Simulation summary

monoclinic In2Al2N3P(010) surface (Cm), film thickness 5.3 Å by DFT-HSE06 → conduction band minimum below the vacuum level 4.10 eV
zinc-blende cadmium monosulfide(110) surface (F-43m), film thickness 12.4 Å by WC → computed bandgap 1.64 eV [expt.: bulk CdS (sphalerite, F-43m): band gap 2.42 eV (298 K)]
Ge4S2SeTe (Cm), sheet, 1 layer by HSE06@PBE → computed direct gap E_g,dir 1.423 eV
1T-hafnium(IV) selenide (P-3m1), isolated sheet, 4-layer slab by DFT (LDA) (remark: doubtful: the gap is so narrow that the bands may be inverted) → hole effective mass (harmonic mean over directions) 0.169 m₀